Calculated properties

Formula & Space group & System & Method & Remark & Result \\
\hline
rutile GeO₂ & P4₂/mnm & Al–Si defect pair (AlGe–SiGe), in its lowest form at each charge & hybrid DFT (HSE06) & the supercell may bias an open shell's anisotropy; its two charges lie on unlike sites or axes; not checked against measurements & transition level above the valence band top at a hydrostatic volume change of -1.5% (0/-1) 0.371 eV; transition level above the valence band top at a hydrostatic volume change of +1.5% (0/-1) 0.406 eV; transition level above the valence band top at -2% biaxial strain in the (001) plane (0/-1) 0.360 eV; transition level above the valence band top at +2% biaxial strain in the (001) plane (0/-1) 0.434 eV; transition level above the valence band top at -1% strain under uniaxial stress along [100] (0/-1) 0.391 eV; transition level above the valence band top at +1% strain under uniaxial stress along [100] (0/-1) 0.400 eV \\
GaAs & - & Si–Si defect pair (SiAs–SiAs), in its lowest form at each charge & DFT (r2SCAN) & the pair may not be bound & lowest principal value of the elastic dipole (positive if it expands the crystal) (charge -2, Fermi level at the valence band top) -0.6 eV; middle principal value of the elastic dipole (positive if it expands the crystal) (charge -2, Fermi level at the valence band top) -0.5 eV; highest principal value of the elastic dipole (positive if it expands the crystal) (charge -2, Fermi level at the valence band top) -0.5 eV \\
monoclinic HfO2 & P21/c & Y on Hf's site next to interstitial H, charge +1, spin 1/2, about C1 symmetry, nucleus: O with 3 Hf at 2.04 to 2.16 Å, 2.71 Å from the atom with the most spin & r2SCAN on HSE06 geometries & in a test radical the isotropic part was over 25% off the all-electron value & isotropic ¹⁷O hyperfine coupling a -17.2 MHz; axial ¹⁷O hyperfine coupling b (A∥ = a + 2b) -16.3 MHz \\
α-Al₂O₃ & R3̄c & N–Cu defect pair (N_O–Cuᵢ), charge +3, spin 3/2, about C1 symmetry, nucleus: Cu with 5 O at 1.91 to 1.98 Å, 1 N at 1.93 Å and 1 Al at 2.28 Å, part of the defect, 1.93 Å from the atom with the most spin & hybrid DFT (HSE06) & not checked against measurements & quadrupole coupling eQVzz/h of ⁶³Cu 40.0 MHz; field-gradient asymmetry η 0.03 \\
unsupported (001) nanosheet comprising 6 cationic layers of orthorhombic Pca21-Hf₀.₅Zr₀.₅O₂ & - & polar axis c, Hf and Zr in alternate planes, with 2 × (O added as a peroxide) on each face per 26 Å² cell, faces named by its polarization as cut & r2SCAN on r2SCAN+rVV10 geometries & not checked against measurements; the film left that phase as it relaxed, and what it became depends on the search & vacuum level at the polarization's positive face minus that at its negative face 0.02 eV \\
Ni₃Si & Pm3̄m & Pt diffusion by exchange with a vacancy, on Ni's site, paired with a vacancy of Ni & PBEsol on r2SCAN geometries & the same calculation in r2SCAN missed its lab check; an upper bound & activation energy of diffusion at a fixed vacancy concentration 1.06 eV \\
bare Ge(001) slab with the (2×1) reconstruction & - & band of the Ge-Si stretch of SiH2 bonded to C and Ge (one mode per cell) at the reacting site after the step SiH3CH3(g) → SiH2CH3* + H* (at the two atoms of one dimer (bare Ge and bare Ge)), 2.6 nm² cell & r2SCAN+rVV10 & the product may have lower forms & mean length of the stretching bonds 2.378 Å; Cartesian force constant between the bond's two atoms (along the bond) 8.5 eV/Å² \\
β-Si3N4(0001) with 6.0 NH2 and 6.0 NH per nm² & - & etch step (*N)2(*NH)Ti(NH2) + HF(g) + H2O(g) → (*N)2(*NH)TiF + H2O(g) + NH3(g) (HF replacing NH2, with H2O as the proton's relay; Ti in place of the reacting Si atom), 1.50 nm² cell & RPBE//r2SCAN+rVV10 & r2SCAN+rVV10 missed its lab check on barriers; a higher saddle may lie on the way & reverse barrier (from the adsorbed products) 0.92 eV; overall barrier (largest rise from any state to a later one, desorption included) 0.27 eV \\
fluorine-passivated Si(100)-2×1 surface with a single F on every dimer atom & - & C atom (in C6H18N3Ti; bonded to 3 H and N; one of 6 alike) of reacted Ti(NMe2)4 (split into C6H18FN3Ti (with F from the slab, with no bond to the surface) and C2H6N (on Si)), coverage 0.85 per nm² & PBEsol ΔSCF on r2SCAN+rVV10 geometries & its lab check passed, but had no case like this; other products may be lower & core-level C 1s binding energy (from the vacuum level of the adsorbate-free surface, calibrated to one measured line) 291.39 eV \\
metathesis reaction AlF₃ + SiCl(CH₃)₃ → AlClF₂ + SiF(CH₃)₃ in the gas phase & - & - & r2SCAN-D4//ωB97X-D3(BJ) & not checked against measurements & reaction enthalpy at 298 K -18.4 kJ/mol \\
the reaction cyclo[CH2CH2CH2CH2CH2]* → cyclo[CH2CH2CH2CH2CH]* + H* on Al-terminated NiAl(100) & - & - & RPBE//rev-vdW-DF2 & not checked against measurements & reaction energy (each species adsorbed separately) -0.35 eV \\
polar orthorhombic (Pca21) HfO2 with Sr on 6.25% of the cation sites and Nb on 12.5% of the cation sites & - & stress-free, one quasi-random Hf26Nb4Sr2O64 cell, lowest unconstrained path found for polarization reversal in 32 formula units & DFT (r2SCAN) & not checked against measurements & switching barrier 26.2 meV per formula unit \\
non-crystalline In₂O₃ & - & O atom (bonded to 4 In; 3.45 Å from the defect) at an O vacancy (charge 0; the missing O was bonded to 4 In; nearest metals In at 1.7 Å, In at 2.0 Å, In at 2.3 Å, In at 2.7 Å and In at 3.4 Å) & HSE06 on r2SCAN geometries & such values missed their lab check; a learned potential made the glass; the sign means little, as η is near 1 & quadrupole coupling C_Q of ¹⁷O 1.42 MHz \\
gaseous RuF2Cl2 & - & name: dichlorodifluororuthenium & binary-encounter-Bethe (BEB) theory on G0W0 levels//ωB97X-D3(BJ) & not checked against measurements; a ground state's spin is unsure & peak total electron-impact ionization cross section 13.7 Å²; electron energy at the peak of the ionization cross section 86 eV \\
the gas-phase protolysis TaH3Cp2 + HCl → TaH2Cp2Cl + H2 & - & - & ωB97X-D3(BJ) & - & activation entropy at 298 K and 1 bar (from separated reactants, singlet path) -128.0 J/(mol K); zero-point contribution to the activation enthalpy (from separated reactants, singlet path) 4.4 kJ/mol \\
wurtzite AlN & P63mc & interstitial N next to interstitial N, charge +1, spin 1/2, about C1 symmetry, nucleus: Al with 4 N at 1.87 to 1.88 Å, 2.66 Å from the atom with the most spin & PBEsol on HSE06 geometries & the isotropic part lacks core polarization & isotropic ²⁷Al hyperfine coupling a 18.1 MHz; axial ²⁷Al hyperfine coupling b (A∥ = a + 2b) 1.99 MHz \\